Computed values

Al substituting for Mo at the (211) twin boundary in C11b MoSi₂ (solute coverage of one atom per 0.85 nm²) was studied in DFT (r2SCAN) (remark: not checked against measurements), where its impurity segregation energy at the most favourable site with respect to a substitutional lattice site in bulk MoSi₂ (negative = exothermic) equals -1.69 eV.